Calculated properties

Formula & Space group & System & Theory & Remark & Result \\
\hline
VTiCN & P4/nmm & - & HISS+SOC & - & density of states within about 0.2 eV of the Fermi level 0.393 states/eV per atom \\
HPbSeCl & C2/m & +3% biaxial strain in the (001) plane, other dimensions held & r2SCAN+rVV10 & - & mean distance to the nearest neighbour 2.102 Å; shortest distance from Pb to its first shell of neighbours 2.735 Å; longest distance from Pb to its first shell of neighbours 2.929 Å \\
CaPt$_3$Al$_2$ & P6/mmm & - & DFT-LDA & doubtful & density of states within about 0.4 eV of the Fermi level 0.270 states/eV per atom \\
strontium zinc oxide & R$\bar{3}$m & at 3 GPa & PBEsol+D3(BJ)+U & - & lowest optical phonon at the zone centre (negative if imaginary) 112.8 cm⁻¹ \\
Ti4ZrC4 & I4/m & - & GGA-PBEsol & - & elastic constant C33 497.6 GPa; elastic constant C44 140.7 GPa; Poisson's ratio (Hill average) 0.205; longitudinal speed of sound in a polycrystal 8.958 km/s; transverse speed of sound in a polycrystal 5.454 km/s; elastic Debye temperature 791.4 K \\
In3AlSb4 & I-42m & - & GGA-PBEsol & without LO-TO splitting & top optical phonon 297 cm⁻¹ \\
BeCdZn2Te4 & Cm & - & mBEEF & doubtful: it includes the strain energy of another functional's geometry & energy of formation -0.48 eV per atom \\
Ir$_2$PdZn$_3$ & P4/mmm & - & BEEF-vdW & - & density of states within about 0.4 eV of the Fermi level 0.545 states/eV per atom \\
Sr3La4O9 & R32 & - & HSE06 hybrid DFT & - & calculated smallest direct gap 4.585 eV \\
LiZnBiF$_6$ & P3 & - & GGA-PBEsol & - & mean electron mass 0.74 electron masses \\
Ge2STe3 & Cm & on the lattice of Si2STe3 & DFT-LDA & - & density of states within about 0.2 eV of the Fermi level 0.441 states/eV per atom \\
Pt$_3$Sn$_4$ & C2/m & - & MACE-MPA-0 (machine-learned potential) & - & shear modulus (Hill average) 27.90 GPa; Young's modulus (Hill average) 75.97 GPa; highest zone-centre vibration of the computed cell 180.2 cm⁻¹; Poisson's ratio (Hill average) 0.362; longitudinal speed of sound in a polycrystal 3.307 km/s; transverse speed of sound in a polycrystal 1.539 km/s \\